Simulation summary

harmonic transition-state theory on optB88-vdW//rev-vdW-DF2 predicts that SiH3I(a) → SiH3(a) + I(a) on the Mo(321) facet (remark: the same calculation in rev-vdW-DF2 missed its lab check on barriers; it probably has a faster way to split; no saddle, as the path falls straight to the products; a reactant or product has no intact minimum) has a log10 of the backward rate constant in s⁻¹ (300 °C, per site at unit coverages) of -6.0.